{"compound": "HfZrNi4Si4", "space_group": "Cmme", "system": "2/2 superlattice", "method": "optPBE-vdW", "heat of formation [eV/atom]": -0.7}
{"compound": "GdScCu4", "space_group": "Pmna", "system": "2/2 superlattice", "method": "r2SCAN meta-GGA", "heat of formation [eV/atom]": -0.2}
{"compound": "CdZn5Se6", "space_group": "R3", "method": "PET-OMAD-S (machine-learned potential)", "heat of formation [eV/atom]": -0.6}
{"compound": "RbKH2S2O6", "space_group": "P-1", "system": "2/2 superlattice", "method": "HSE06 hybrid DFT", "heat of formation [eV/atom]": -1.5}
{"compound": "Nb2NiPt", "space_group": "P2/m", "system": "4/4 superlattice", "method": "r2SCAN meta-GGA", "heat of formation [eV/atom]": -0.4}
{"compound": "1T-TaS2", "space_group": "P-3m1", "method": "DFT-LDA", "heat of formation [eV/atom]": -1.3, "measured": "TaS2 (phase not stated): formation enthalpy -84.6 kcal/mol (298 K)"}
{"compound": "Ca2ZrPbO6", "space_group": "C2/m", "method": "SevenNet-l3i5 (machine-learned potential)", "heat of formation [eV/atom]": -2.5}
{"compound": "MgCdScN", "space_group": "P2/c", "system": "2/2 superlattice", "method": "HSE06 hybrid DFT", "heat of formation [eV/atom]": 0.0}
{"compound": "YPtNiIn", "space_group": "P63mc", "method": "vdW-DF-C09", "remark": "doubtful: it includes the strain energy of another functional's geometry", "heat of formation [eV/atom]": -0.7}
{"compound": "rhombohedral BiAlO3", "space_group": "R3c", "method": "DFT (PBEsol)", "heat of formation [eV/atom]": -2.2}
{"compound": "A15 Mo3Ge", "space_group": "Pm-3n", "method": "r2SCAN-L", "remark": "doubtful: it includes the strain energy of another functional's geometry", "heat of formation [eV/atom]": -0.1, "measured": "formation enthalpy -21 kJ/mol"}
{"compound": "MgGeAs2", "space_group": "I-42d", "method": "PET-MAD-S 1.6 (machine-learned potential)", "heat of formation [eV/atom]": -0.3}